Calculations on Cs3Re2NCl10 in #139 with r²SCAN+rVV10 yield an electron mass (in the ab plane) of 9.9 m_e and an electron mass (along c) of 2.5 m_e.